{"compound": "Ca2BiO4", "space_group": "Pbam", "system": "(221) surface", "method": "r²SCAN", "remark": "perhaps lowered by a distortion", "γ_surf [J m-2]": 0.66}
{"compound": "MgO₄SnZr", "space_group": "Pc", "method": "r2SCAN+rVV10", "V/N [Å³ per atom]": 13.7}
{"compound": "Sr3AlWN5", "space_group": "C2/c", "method": "r²SCAN", "formation energy per atom [eV atom⁻¹]": -1.22}
{"compound": "FeMn₂O₉Sr₂Y", "space_group": "P2₁/c", "method": "r2SCAN+U", "G [GPa]": 95, "Young modulus [GPa]": 243}
{"compound": "Ta2Nb2C3", "space_group": "C2/m", "method": "the RPA on the bulk modulus (on r2SCAN's orbitals)", "RPA bulk modulus [GPa]": 268}
{"compound": "Nb15Al3Sn2", "space_group": "P-4m2", "method": "r²SCAN", "V/N [Å³ per atom]": 17.9}
{"compound": "CrFeGe", "space_group": "P4/mmm", "method": "r²SCAN", "V/N [Å³ per atom]": 14.0}
{"compound": "LaN₄ScSr₃", "space_group": "P4mm", "method": "r²SCAN", "formation energy per atom [eV atom⁻¹]": -0.97}
{"compound": "zirconium titanate", "space_group": "Pca2₁", "system": "(100) facet", "method": "r²SCAN", "γ_surf [J m-2]": 1.22}
{"compound": "KNaNb₂O₄", "space_group": "P3̄m1", "method": "r2SCAN+rVV10", "theoretical density [g cm⁻³]": 5.57, "formation energy with respect to competing phases [meV/atom]": 2, "crystal binding energy relative to isolated atoms [eV atom⁻¹]": 5.82}
{"compound": "MgMo₂O₄", "space_group": "Fd3̄m", "method": "r2SCAN+U", "G [GPa]": 43, "Young modulus [GPa]": 118}
{"compound": "CdI2-type palladium ditelluride", "method": "r²SCAN", "ε_d of occupied Pd states [eV]": -3.82}
{"compound": "Pt₂SSe", "space_group": "P4̄m2", "method": "HSE06", "theoretical minimum direct band gap [eV]": 1.53, "theoretical density [g cm⁻³]": 10.37, "formation energy with respect to competing phases [meV/atom]": 16}
{"compound": "LaHfNbO5", "space_group": "P21", "method": "r2SCAN+rVV10", "V/N [Å³ per atom]": 13.1}
{"compound": "AlSb₄Y₃", "space_group": "P2/m", "method": "r2SCAN+rVV10", "theoretical energy gap [eV]": 0.00}
{"compound": "C₂Ti₃", "space_group": "P3̄m1", "method": "r²SCAN", "formation energy per atom [eV atom⁻¹]": -0.85}
{"compound": "Co₂Mo₂Si₂Zr₃", "space_group": "R3̄m", "method": "r²SCAN", "theoretical density [g cm⁻³]": 7.07, "formation energy with respect to competing phases [meV/atom]": 260, "crystal binding energy relative to isolated atoms [eV atom⁻¹]": 5.57, "density of states at the Fermi energy [per eV per atom]": 0.37}
{"compound": "Ag₄Bi₂Mg", "space_group": "C2/m", "method": "r2SCAN+rVV10", "formation energy per atom [eV atom⁻¹]": -0.05}
{"compound": "Yb2CuGe4O12", "space_group": "P-1", "method": "r2SCAN+U", "remark": "not an altermagnet", "current spin polarization along the optimal direction [%]": 0.00, "maximal altermagnetic spin-splitting energy [eV]": 0.00, "average altermagnetic spin splitting [eV]": 0.000}
{"compound": "Mg5B2", "space_group": "I4/mcm", "method": "r²SCAN", "V/N [Å³ per atom]": 17.3}
{"compound": "O₃PbRh", "space_group": "Cmcm", "method": "r²SCAN", "V/N [Å³ per atom]": 12.3}
{"compound": "NO₅ScY₂Zr", "space_group": "R3m", "method": "r²SCAN", "G [GPa]": 65, "Young modulus [GPa]": 173}
{"compound": "As₆Mo₂SnSr", "space_group": "P1̄", "method": "r²SCAN", "formation energy per atom [eV atom⁻¹]": -0.40}
{"compound": "Li4TaO4", "space_group": "I4/m", "method": "r²SCAN", "formation energy per atom [eV atom⁻¹]": -2.37}
{"compound": "Hf2Mn3Al", "space_group": "R-3m", "system": "(11-23) surface", "method": "r²SCAN", "workfunction [eV]": 4.00}
{"compound": "RuO(PO4)", "space_group": "C2/c", "method": "r²SCAN", "formation energy per atom [eV atom⁻¹]": -1.67}
{"compound": "CaCu3SnTc3O12", "space_group": "R-3", "method": "r2SCAN+U", "theoretical density [g cm⁻³]": 6.46, "formation energy with respect to competing phases [meV/atom]": 20}
{"compound": "Cu₄Se₅W", "space_group": "P1̄", "method": "r2SCAN+rVV10", "theoretical density [g cm⁻³]": 6.61, "formation energy with respect to competing phases [meV/atom]": 36, "crystal binding energy relative to isolated atoms [eV atom⁻¹]": 4.12, "density of states at the Fermi energy [per eV per atom]": 0.05}
{"compound": "chromium(II) sulfide", "space_group": "P4₂/mmc", "method": "HSE06", "theoretical energy gap [eV]": 2.73}
{"compound": "TiVCrC", "space_group": "P4/nmm", "system": "double counting: fixed, bands: r2scan, kelvin: 600", "method": "r2SCAN+DMFT at 600 K with a fixed double counting, paramagnetic", "paramagnetic DMFT band gap [eV]": 0.0, "m*/m_band (DMFT)": 1.31, "coefficient of the T-linear electronic heat capacity per formula unit in DMFT [mJ/(mol K²)]": 14.1, "largest long-lived local moment along one axis in paramagnetic DMFT [Bohr magnetons]": 0.48, "largest unscreened (instantaneous) local moment along one axis within DMFT [Bohr magnetons]": 2.03}
{"compound": "chalcopyrite CuGaS2", "space_group": "I-42d", "method": "HSE06", "theoretical energy gap [eV]": 2.15, "experiment": "band gap = 2.4 eV (chalcopyrite, direct)"}
{"compound": "Au₂CoFe", "space_group": "P4mm", "method": "r²SCAN", "remark": "the magnetic order is undecided", "highest magnetic moment on any atom [Bohr magnetons]": 3.17, "magnetization [T]": 0.97, "absolute DOS spin polarization at E_F [%]": 19, "E(lowest non-FM order) − E(FM) [meV per magnetic atom]": 0.0}